{"formula": "bare Mo(110)", "case": "surface Mo atom (bonded to 10 Mo, and to O of the adsorbate; level with the adsorbate-free surface's top heavy atom; one of 3 alike) beside intact adsorbed HCOOH, coverage 0.89 per nm²", "xc": "r2SCAN ΔSCF on r2SCAN+rVV10 geometries", "binding energy of the Mo 3d5/2 photoemission line (zero at the Fermi level, calibrated using one measured line) [eV]": 227.85, "Mo 3d5/2 binding energy shift relative to the substrate peak [eV]": -0.04, "Mo 3d5/2 CLS in the initial-state approximation, relative to the substrate peak [eV]": 0.12, "core-hole screening contribution to the Mo 3d5/2 BE shift relative to the substrate signal [eV]": -0.16}
{"formula": "α-quartz SiO2(0001) with 9.7 geminal silanols per nm²", "case": "Mo atom (bonded to O and 4 Cl, and to O of the surface) of intact adsorbed MoOCl4, coverage 0.70 per nm²", "xc": "HSE06 ΔSCF on r2SCAN+rVV10 geometries", "remark": "its lab check passed, but had no case like this; its calibration, in a metal, may not carry over; less sure, as electrons probably drifted into a level that the hole pulls down; functionals disagree widely; less sure for a transition metal in a compound", "Mo 3d5/2 binding energy (referenced to the vacuum level of the adsorbate-free surface, calibrated to one measured line) [eV]": 240.00}
{"formula": "bare Ir(111) slab", "case": "Mo atom (in ClMoO2; bonded to 2 O and Cl, and to Ir of the surface) of the adsorbed product of the step MoO2Cl2 → MoO2Cl* + Cl*, θ = 0.98 nm⁻²", "xc": "PBEsol ΔSCF on r2SCAN+rVV10 geometries", "remark": "its lab check passed, but had no case like this; its calibration, in a metal, may not carry over; the product may have lower forms; less sure for a transition metal in a compound", "binding energy of the Mo 3d5/2 photoemission line (zero at the Fermi level, calibrated using one measured line) [eV]": 229.45}
{"formula": "bare (110) face of RuAl", "case": "Mo atom (in Cl4Mo; bonded to 4 Cl, and to 2 Ru and Al of the surface) of reacted MoCl5 (split into Cl4Mo (on Al and Ru) and Cl (on Al and Ru)), θ = 1.00 nm⁻²", "xc": "RPBE ΔSCF on r2SCAN+rVV10 geometries", "remark": "its lab check passed, but had no case like this; its calibration, in a metal, may not carry over; other products may be lower; about the mean of a spin-split line; less sure for a transition metal in a compound", "binding energy of the Mo 3d5/2 photoemission line (zero at the Fermi level, calibrated using one measured line) [eV]": 228.32}
{"formula": "fluorinated wurtzite ZnO(10-10), with 11.9 F per nm²", "case": "Mo atom (in ClMoO2; bonded to 2 O and Cl, and to O and F of the surface) of reacted MoO2Cl2 (split into ClMoO2 (on F, O and Zn) and Cl (on Zn)), θ = 0.75 nm⁻²", "xc": "r2SCAN ΔSCF on r2SCAN+rVV10 geometries", "remark": "its lab check passed, but had no case like this; the surface is metastable, as it has a lower form; its calibration, in a metal, may not carry over; other products may be lower; less sure, as electrons probably drifted into a level that the hole pulls down; functionals disagree widely; less sure for a transition metal in a compound", "Mo 3d5/2 binding energy (referenced to the vacuum level of the adsorbate-free surface, calibrated to one measured line) [eV]": 239.25}
{"formula": "hydroxylated (001) surface of monoclinic ZrO2 with 7.5 bridging OH groups per nm²", "case": "Mo atom (in ClMoO2; bonded to 2 O and Cl, and to 3 O of the surface) of the adsorbed product of the step O-H* + MoO2Cl2 → O-MoO2Cl* + HCl, θ = 0.93 nm⁻²", "xc": "PBEsol ΔSCF on r2SCAN+rVV10 geometries", "remark": "its lab check passed, but had no case like this; its calibration, in a metal, may not carry over; the product may have lower forms; less sure, as electrons probably drifted into a level that the hole pulls down; functionals disagree widely; less sure for a transition metal in a compound", "Mo 3d5/2 binding energy (referenced to the vacuum level of the adsorbate-free surface, calibrated to one measured line) [eV]": 236.90}